DFT results

crystal & symmetry & method & result \\
\hline
Ag₈Al & I4/mmm, #139 & PBEsol & electronic density of states near the Fermi level (within about 0.2 eV) 0.280 states/eV per atom \\
La₂RuPd & Fm3̄m, #225 & r2SCAN & electronic density of states near the Fermi level (within about 0.2 eV) 0.568 states/eV per atom; ⟨v_F⟩ 3.879 10⁵ m/s \\